Simulation summary

Crystal & Symmetry & Case & Functional & Computed minimum direct band gap [eV] \\
\hline
Al₄InP₂As₃(11-20) slab & No. 160 & 8.0 Å slab & GGA-PBEsol & 1.375 \\
K₂ClBr(11-20) slab & No. 166 & 6.6 Å slab & LDA & 3.855 \\